Calculated properties

We ran DFT-r2SCAN on CsKTe (space group P4/nmm) and found that its hole mass (harmonic mean over directions) is 1.596 m_e.